| compound | case | method | remark | adsorption energy (negative if bound) [eV] | adsorption energy (against half a free F2 molecule) [eV] |
|---|---|---|---|---|---|
| atomic F adsorbed on α-cristobalite SiO2(101) with 4.9 OCH3 per nm² | adsorbate density 0.61 nm^-2 | RPBE-D3//r2SCAN+rVV10 | not checked against measurements; distant slab atoms move, so it may depend on the cell's size; at best metastable, as a reacted form is lower in r2SCAN+rVV10 | -1.31 | -0.33 |